Simulation summary

[r2SCAN with HSE06 band edges] ScB2/c-BN(001) Schottky contact (remark: this method failed its lab check): Φ_Bn = 2.54 eV, Φ_Bp = 3.24 eV
[r2SCAN+rVV10] P-3m1 Sb2Te(0001) on C2/m Ni3Sn4(001): work of interfacial separation = 1.02 J/m^2, shortest nearest-neighbour distance across the interface = 2.47 Å, Φ(Sb2Te) − Φ(Ni3Sn4) = 0.02 eV
[r2SCAN+rVV10] HfO2(011) (Pbca) covered by hexagonal CuAlO2(11-20): work of interfacial separation = 2.03 J/m^2, shortest nearest-neighbour distance across the interface = 1.77 Å, interface dipole Δ = -0.32 eV
[r2SCAN+rVV10 with HSE06 band edges] cubic AlAs(110) with an orthorhombic Sb2S3(100) overlayer: valence band offset E_v(Sb2S3) − E_v(AlAs) = -0.96 eV, conduction band offset E_c(Sb2S3) − E_c(AlAs) = -1.16 eV